DFT results

ordered Sr₀.₅Ca₀.₅SiN₂ (No. 82) by PBEsol, at the ground state's structure => estimated E_C − E_5d(Ce³⁺) 1.52 eV
Sr-åkermanite (Sr2MgSi2O7) (P-421m) by PBEsol, at the ground state's structure => estimated E_C − E_5d(Ce³⁺) 0.38 eV
rhombohedral YOF by PBEsol, at the ground state's structure => estimated E_C − E_5d(Ce³⁺) 0.68 eV
Sr₂AlH₄I₃ (No. 4) by PBEsol, at the ground state's structure => estimated E_C − E_5d(Ce³⁺) 1.83 eV